Relaxed structures from a DFT study of the Ga vacancy at the Ga core of the Lomer edge dislocation in GaAs (F-43m)

They can include metastable forms and reference structures, such as a clean host or a free molecule. Learned potentials proposed many of the starting structures, and made any amorphous part.

The defect in the dipole's cell (As280Ga279, charge -3), relaxed in r2SCAN:
559
Lattice="19.9079 -20.1493 -2.0116 19.9108 20.1493 1.9971 0 0 16.0337" pbc="T T T"
Ga 19.954 -18 -0.005
As 22.042 -16.589 -0.006
As 18.071 -16.513 -0.006
Ga 24.425 -12.309 -0.007
Ga 20.437 -12.247 -0.006
Ga 16.543 -12.134 -0.005
Ga 12.631 -11.97 -0.003
As 26.522 -10.917 -0.008
As 22.453 -10.813 -0.007
As 10.617 -10.664 -0.002
As 14.637 -10.669 -0.004
As 18.528 -10.746 -0.005
Ga 8.627 -6.652 0
Ga 12.591 -6.655 -0.003
Ga 16.479 -6.539 -0.002
Ga 20.354 -6.466 -0.006
Ga 24.373 -6.478 -0.008
Ga 28.468 -6.396 -0.009
Ga 32.587 -6.388 -0.01
As 10.611 -5.345 0.001
As 6.722 -5.205 0.002
As 14.487 -5.194 0.002
As 18.345 -5.021 -0.004
As 22.314 -5.027 -0.007
As 26.355 -4.983 -0.009
As 34.695 -4.977 -0.011
As 30.525 -4.863 -0.01
Ga 9.287 -1.129 0.012
Ga 11.749 -1.15 0.014
Ga 5.614 -0.8 -0.034
Ga 15.638 -0.784 -0.005
Ga 1.563 -0.728 0.003
Ga 19.68 -0.733 -0.007
Ga 23.724 -0.699 -0.008
Ga 37.332 -0.694 -0.012
Ga 27.818 -0.625 -0.009
Ga 33.24 -0.622 -0.011
As 7.633 0.618 0.233
As 19.551 -19.409 1.997
Ga 18.293 -15.093 1.996
Ga 22.262 -15.149 1.984
As 24.356 -13.759 1.993
As 20.329 -13.673 1.997
As 16.476 -13.514 2
Ga 22.447 -9.37 1.996
Ga 26.501 -9.425 1.99
Ga 10.613 -9.316 2.002
Ga 14.622 -9.32 2
Ga 18.521 -9.348 1.999
As 8.606 -8.002 2.003
As 12.622 -8.003 2.001
As 16.57 -7.916 2
As 20.465 -7.892 1.998
As 24.466 -7.939 1.995
As 28.513 -7.892 1.994
Ga 10.602 -4 2.001
Ga 6.823 -3.82 2.002
Ga 14.347 -3.813 2
Ga 18.135 -3.601 1.998
Ga 22.119 -3.593 1.997
Ga 26.216 -3.526 1.995
Ga 34.838 -3.52 1.994
Ga 30.529 -3.368 1.994
As 8.784 -2.497 2.002
As 12.402 -2.457 2.002
As 5.098 -2.18 2.003
As 16.093 -2.185 1.999
As 20.041 -2.141 1.998
As 24.054 -2.12 1.997
As 36.992 -2.116 1.992
As 28.22 -2.028 1.995
As 32.829 -2.025 1.994
Ga 13.089 2.047 2
Ga 4.122 2.142 2.006
Ga 17.221 2.114 1.998
Ga 21.211 2.149 1.997
Ga 25.138 2.204 1.997
Ga 35.926 2.209 1.992
Ga 28.798 2.681 1.995
Ga 32.263 2.681 1.994
As 10.793 3.067 2
As 6.388 3.235 2.006
As 15.093 3.489 2
As 19.139 3.59 1.999
As 23.087 3.639 1.998
As 26.778 3.933 1.995
As 34.282 3.935 1.993
As 30.53 4.278 1.994
Ga 8.615 7.647 2.003
Ga 12.665 7.717 2.001
Ga 16.727 7.871 2
Ga 20.714 7.905 1.999
Ga 24.605 8.015 1.997
Ga 28.515 8.178 1.995
As 10.622 9.22 2.002
As 14.651 9.278 2.001
As 18.702 9.343 2
As 22.619 9.402 1.998
As 26.509 9.479 1.997
Ga 24.646 13.602 1.996
Ga 16.776 13.687 2.001
Ga 20.781 13.682 1.999
As 18.827 15.129 2.001
As 22.781 15.118 2.001
As 7.633 0.619 3.777
Ga 10.725 4.58 3.948
Ga 6.377 4.804 3.888
Ga 19.949 -18.003 3.998
As 22.033 -16.57 3.996
As 18.07 -16.51 4.002
Ga 24.429 -12.305 3.987
Ga 20.438 -12.248 3.999
Ga 16.543 -12.135 4.003
Ga 12.631 -11.97 4.004
As 26.52 -10.913 3.993
As 22.453 -10.814 4.001
As 10.617 -10.664 4.005
As 14.637 -10.669 4.004
As 18.528 -10.746 4.003
Ga 8.627 -6.651 4.005
Ga 12.591 -6.655 4.004
Ga 16.479 -6.538 4.002
Ga 20.354 -6.466 4.001
Ga 24.373 -6.479 3.999
Ga 28.468 -6.396 3.997
Ga 32.586 -6.388 3.998
As 10.611 -5.344 4.001
As 6.723 -5.204 4.003
As 14.487 -5.193 3.999
As 18.345 -5.021 4.001
As 22.314 -5.027 4.001
As 26.355 -4.983 3.999
As 34.694 -4.977 3.998
As 30.524 -4.863 3.998
Ga 11.751 -1.152 3.991
Ga 9.288 -1.129 3.99
Ga 5.611 -0.801 4.04
Ga 15.638 -0.784 4.002
Ga 1.563 -0.727 4.008
Ga 19.681 -0.733 4.003
Ga 23.724 -0.699 4.001
Ga 37.331 -0.694 3.996
Ga 27.817 -0.625 4
Ga 33.24 -0.622 3.998
As 13.476 0.569 3.977
As 3.674 0.679 3.989
As 17.555 0.698 4.002
As 21.588 0.744 4.002
As 25.624 0.814 4.002
As 35.429 0.818 3.996
As 29.283 1.341 3.999
As 31.773 1.342 3.998
Ga 14.865 4.921 4.004
Ga 18.903 5.013 4.003
Ga 22.862 5.056 4.002
Ga 26.686 5.308 4
Ga 34.374 5.31 3.997
Ga 30.53 5.58 3.998
As 8.602 6.136 3.989
As 12.7 6.238 4.014
As 16.825 6.425 4.009
As 20.83 6.482 4.004
As 24.675 6.635 4.001
As 28.521 6.841 3.999
As 32.537 6.843 3.998
Ga 10.623 10.721 4.003
Ga 14.656 10.759 4.006
Ga 18.698 10.788 4.005
Ga 22.619 10.8 4.002
Ga 26.518 10.829 4.001
As 16.688 12.228 4.006
As 24.567 12.228 4.001
As 12.632 12.266 4.006
As 20.675 12.255 4.003
Ga 23.002 16.548 4.001
Ga 19.027 16.566 4.004
As 21.094 18.008 4.003
Ga 8.018 1.749 5.899
As 19.55 -19.405 6.006
Ga 18.292 -15.093 6.006
Ga 22.257 -15.15 6
As 20.328 -13.67 6.006
As 24.346 -13.747 6.002
As 16.476 -13.513 6.008
Ga 22.447 -9.37 6.004
Ga 26.502 -9.425 5.998
Ga 10.614 -9.317 6.008
Ga 14.622 -9.32 6.008
Ga 18.521 -9.348 6.006
As 8.608 -8.002 6.008
As 12.622 -8.003 6.007
As 16.57 -7.915 6.005
As 20.465 -7.892 6.006
As 24.466 -7.941 6.003
As 28.511 -7.892 6.003
Ga 10.604 -3.997 5.997
Ga 6.836 -3.842 6.012
Ga 14.355 -3.824 6.002
Ga 18.14 -3.606 6.006
Ga 22.121 -3.595 6.006
Ga 26.216 -3.527 6.004
Ga 34.835 -3.52 6.002
Ga 30.527 -3.369 6.003
As 8.78 -2.491 5.989
As 12.414 -2.463 5.984
As 5.087 -2.225 6.012
As 16.097 -2.191 6.001
As 20.043 -2.143 6.006
As 24.055 -2.12 6.005
As 36.99 -2.117 6
As 28.22 -2.028 6.004
As 32.828 -2.025 6.002
Ga 13.013 1.935 5.988
Ga 4.043 2.082 5.987
Ga 17.174 2.107 6.003
Ga 21.192 2.148 6.005
Ga 25.131 2.205 6.005
Ga 35.925 2.209 5.999
Ga 28.794 2.68 6.003
Ga 32.262 2.681 6.001
As 10.622 3.074 5.978
As 6.207 3.459 5.989
As 14.998 3.466 6.004
As 19.103 3.585 6.007
As 23.073 3.637 6.006
As 26.773 3.932 6.004
As 34.281 3.936 6.002
As 30.527 4.278 6.003
Ga 8.607 7.652 5.974
Ga 12.66 7.72 6.01
Ga 16.725 7.873 6.012
Ga 20.712 7.906 6.008
Ga 24.604 8.015 6.005
Ga 28.515 8.178 6.003
As 10.618 9.22 6.007
As 14.648 9.278 6.015
As 18.701 9.344 6.011
As 22.618 9.402 6.006
As 26.509 9.478 6.004
Ga 24.647 13.603 6.005
Ga 16.775 13.687 6.01
Ga 20.782 13.683 6.006
As 18.827 15.129 6.007
As 22.782 15.119 6.002
Ga 19.951 -18.005 8.012
As 22.04 -16.568 8.011
As 18.073 -16.509 8.011
Ga 24.427 -12.302 8.01
Ga 20.436 -12.246 8.011
Ga 16.543 -12.133 8.012
Ga 12.631 -11.969 8.013
As 26.515 -10.908 8.009
As 22.452 -10.813 8.01
As 10.617 -10.664 8.013
As 14.636 -10.668 8.013
As 18.527 -10.744 8.012
Ga 8.635 -6.658 8.013
Ga 12.591 -6.655 8.01
Ga 16.482 -6.542 8.009
Ga 20.355 -6.467 8.01
Ga 24.375 -6.481 8.009
Ga 28.467 -6.396 8.008
Ga 32.583 -6.389 8.007
As 10.614 -5.339 8.004
As 6.726 -5.218 8.011
As 14.491 -5.197 8.006
As 18.346 -5.022 8.01
As 22.316 -5.029 8.01
As 26.355 -4.983 8.008
As 34.693 -4.978 8.006
As 30.523 -4.863 8.007
Ga 9.37 -1.239 8.007
Ga 11.81 -1.216 8.009
Ga 5.533 -0.843 8.015
Ga 15.653 -0.804 8.009
Ga 1.543 -0.744 8.015
Ga 19.679 -0.735 8.01
Ga 23.722 -0.699 8.009
Ga 37.328 -0.697 8.004
Ga 27.817 -0.625 8.008
Ga 33.238 -0.623 8.006
As 7.711 0.514 8.018
As 13.471 0.547 7.999
As 3.663 0.69 8.011
As 17.548 0.7 8.009
As 21.583 0.746 8.01
As 25.621 0.815 8.01
As 35.43 0.819 8.004
As 29.283 1.342 8.007
As 31.772 1.343 8.006
Ga 10.627 4.583 7.975
Ga 6.395 4.873 7.996
Ga 14.832 4.907 8.007
Ga 18.886 5.01 8.01
Ga 22.854 5.056 8.01
Ga 26.683 5.308 8.008
Ga 34.374 5.311 8.005
Ga 30.529 5.58 8.007
As 8.584 6.178 8.004
As 12.656 6.208 8.01
As 16.8 6.413 8.012
As 20.818 6.478 8.011
As 24.67 6.633 8.009
As 28.519 6.84 8.007
As 32.536 6.843 8.006
Ga 10.617 10.72 8.01
Ga 14.654 10.759 8.017
Ga 18.696 10.788 8.013
Ga 22.617 10.798 8.01
Ga 26.519 10.828 8.009
As 16.686 12.227 8.015
As 24.566 12.224 8.007
As 12.629 12.265 8.014
As 20.674 12.254 8.01
Ga 22.976 16.521 8.018
Ga 19.02 16.562 8.012
As 21.088 18.004 8.006
As 19.551 -19.405 10.018
Ga 18.293 -15.093 10.017
Ga 22.257 -15.15 10.022
As 20.328 -13.67 10.016
As 24.346 -13.748 10.018
As 16.476 -13.513 10.017
Ga 22.447 -9.37 10.016
Ga 26.502 -9.425 10.019
Ga 10.617 -9.318 10.018
Ga 14.621 -9.318 10.016
Ga 18.52 -9.347 10.017
As 8.611 -8.003 10.019
As 12.622 -7.999 10.017
As 16.569 -7.913 10.017
As 20.465 -7.892 10.014
As 24.466 -7.941 10.014
As 28.511 -7.892 10.013
Ga 10.612 -4.018 10.018
Ga 6.837 -3.862 10.019
Ga 14.369 -3.841 10.018
Ga 18.143 -3.609 10.015
Ga 22.122 -3.596 10.014
Ga 26.216 -3.527 10.012
Ga 34.834 -3.522 10.01
Ga 30.527 -3.37 10.011
As 8.783 -2.515 10.019
As 12.425 -2.489 10.02
As 5.101 -2.226 10.021
As 16.099 -2.196 10.016
As 20.043 -2.143 10.015
As 24.054 -2.119 10.014
As 36.991 -2.117 10.009
As 28.22 -2.028 10.012
As 32.828 -2.025 10.01
Ga 8.159 1.888 10.022
Ga 13.031 1.906 10.017
Ga 4.046 2.08 10.023
Ga 17.169 2.103 10.015
Ga 21.187 2.149 10.014
Ga 25.128 2.205 10.014
Ga 35.926 2.209 10.009
Ga 28.794 2.681 10.012
Ga 32.262 2.682 10.01
As 10.614 3.098 10.018
As 6.225 3.458 10.022
As 14.987 3.467 10.017
As 19.096 3.585 10.015
As 23.069 3.637 10.015
As 26.771 3.932 10.012
As 34.282 3.936 10.01
As 30.527 4.278 10.011
Ga 8.602 7.67 10.02
Ga 12.64 7.7 10.018
Ga 16.714 7.865 10.016
Ga 20.706 7.903 10.014
Ga 24.602 8.014 10.013
Ga 28.515 8.178 10.011
As 10.615 9.221 10.019
As 14.634 9.265 10.017
As 18.692 9.338 10.015
As 22.614 9.399 10.013
As 26.508 9.478 10.012
Ga 24.646 13.593 10.012
Ga 16.774 13.687 10.017
Ga 20.774 13.673 10.018
As 18.825 15.127 10.015
As 22.776 15.104 10.017
Ga 19.95 -18.003 12.026
As 22.034 -16.57 12.025
As 18.071 -16.51 12.02
Ga 24.429 -12.306 12.033
Ga 20.437 -12.247 12.023
Ga 16.543 -12.133 12.021
Ga 12.631 -11.969 12.022
As 26.52 -10.914 12.024
As 22.453 -10.814 12.018
As 10.617 -10.663 12.023
As 14.637 -10.668 12.02
As 18.528 -10.745 12.02
Ga 8.635 -6.658 12.025
Ga 12.591 -6.656 12.024
Ga 16.481 -6.542 12.024
Ga 20.356 -6.468 12.019
Ga 24.374 -6.48 12.018
Ga 28.467 -6.396 12.018
Ga 32.585 -6.389 12.014
As 10.614 -5.34 12.032
As 6.725 -5.219 12.027
As 14.49 -5.197 12.03
As 18.346 -5.023 12.02
As 22.315 -5.028 12.018
As 26.355 -4.983 12.017
As 34.693 -4.978 12.014
As 30.524 -4.863 12.015
Ga 9.369 -1.24 12.03
Ga 11.809 -1.216 12.03
Ga 5.533 -0.843 12.028
Ga 15.653 -0.804 12.023
Ga 1.542 -0.744 12.03
Ga 19.679 -0.735 12.019
Ga 23.722 -0.699 12.018
Ga 37.328 -0.697 12.014
Ga 27.817 -0.625 12.017
Ga 33.238 -0.623 12.015
As 7.712 0.514 12.026
As 13.47 0.547 12.034
As 3.663 0.69 12.034
As 17.547 0.7 12.021
As 21.583 0.746 12.018
As 25.621 0.815 12.018
As 35.43 0.819 12.013
As 29.283 1.342 12.016
As 31.772 1.343 12.015
Ga 6.395 4.873 12.047
Ga 14.832 4.907 12.027
Ga 18.886 5.01 12.02
Ga 22.854 5.056 12.019
Ga 26.683 5.308 12.016
Ga 34.374 5.311 12.014
Ga 30.529 5.58 12.015
As 8.585 6.178 12.035
As 12.655 6.208 12.026
As 16.8 6.413 12.02
As 20.818 6.478 12.019
As 24.67 6.634 12.017
As 28.519 6.84 12.016
As 32.536 6.843 12.014
Ga 10.617 10.72 12.028
Ga 14.653 10.758 12.018
Ga 18.692 10.783 12.018
Ga 22.617 10.795 12.017
Ga 26.522 10.827 12.016
As 16.685 12.226 12.018
As 20.67 12.246 12.018
As 24.567 12.22 12.017
As 12.629 12.264 12.022
Ga 22.974 16.519 12.019
Ga 19.017 16.557 12.021
As 21.088 18.002 12.02
Ga 10.627 4.582 12.061
As 19.552 -19.409 14.026
Ga 18.293 -15.092 14.026
Ga 22.262 -15.149 14.038
As 24.358 -13.76 14.027
As 20.329 -13.673 14.024
As 16.476 -13.513 14.025
Ga 22.447 -9.37 14.024
Ga 26.501 -9.425 14.027
Ga 10.615 -9.317 14.028
Ga 14.622 -9.32 14.025
Ga 18.521 -9.348 14.025
As 8.608 -8.003 14.03
As 12.623 -8.003 14.027
As 16.57 -7.916 14.028
As 20.465 -7.892 14.024
As 24.466 -7.94 14.022
As 28.512 -7.893 14.021
Ga 10.602 -3.998 14.039
Ga 6.833 -3.843 14.026
Ga 14.354 -3.823 14.035
Ga 18.14 -3.606 14.024
Ga 22.12 -3.595 14.022
Ga 26.216 -3.527 14.021
Ga 34.835 -3.521 14.018
Ga 30.528 -3.369 14.02
As 8.778 -2.494 14.049
As 5.085 -2.225 14.03
As 16.097 -2.192 14.03
As 20.042 -2.143 14.023
As 24.055 -2.12 14.022
As 36.99 -2.117 14.018
As 28.221 -2.028 14.021
As 32.828 -2.026 14.019
Ga 13.012 1.935 14.045
Ga 17.174 2.107 14.027
Ga 21.192 2.149 14.023
Ga 25.131 2.205 14.022
Ga 35.925 2.209 14.018
Ga 28.794 2.681 14.021
Ga 32.262 2.682 14.02
As 14.997 3.466 14.029
As 19.103 3.585 14.024
As 23.073 3.637 14.023
As 26.773 3.933 14.021
As 34.282 3.936 14.018
As 30.527 4.278 14.02
Ga 12.661 7.72 14.026
Ga 16.724 7.872 14.022
Ga 20.712 7.905 14.022
Ga 24.604 8.014 14.021
Ga 28.516 8.178 14.02
As 10.618 9.22 14.031
As 14.648 9.278 14.019
As 18.7 9.342 14.023
As 22.618 9.4 14.022
As 26.51 9.478 14.021
Ga 24.645 13.592 14.022
Ga 16.772 13.684 14.024
Ga 20.772 13.671 14.02
As 18.824 15.125 14.024
As 22.775 15.103 14.019
As 12.412 -2.463 14.056
Ga 8.02 1.749 14.145
Ga 4.043 2.081 14.058
As 10.621 3.075 14.061
As 6.208 3.458 14.055
Ga 8.608 7.652 14.065
As 17.555 0.698 16.028
As 21.588 0.744 16.026
As 25.624 0.814 16.026
As 35.43 0.818 16.021
As 29.283 1.341 16.024
As 31.772 1.342 16.023
Ga 14.865 4.921 16.03
Ga 18.903 5.013 16.028
Ga 22.862 5.056 16.027
Ga 26.687 5.308 16.025
Ga 34.374 5.311 16.023
Ga 30.53 5.58 16.024
As 12.701 6.239 16.021
As 16.825 6.424 16.025
As 20.83 6.482 16.027
As 24.675 6.635 16.025
As 28.522 6.841 16.024
As 32.537 6.843 16.023
Ga 10.623 10.721 16.035
Ga 14.656 10.759 16.029
Ga 18.697 10.787 16.029
Ga 22.617 10.797 16.027
Ga 26.519 10.828 16.026
As 16.687 12.227 16.029
As 24.566 12.223 16.028
As 12.632 12.266 16.03
As 20.674 12.253 16.029
Ga 22.974 16.519 16.019
Ga 19.019 16.56 16.029
As 21.087 18.002 16.033
As 13.476 0.57 16.057
As 3.675 0.678 16.056
Ga 10.728 4.582 16.09
As 8.603 6.136 16.05
Ga 6.379 4.803 16.157
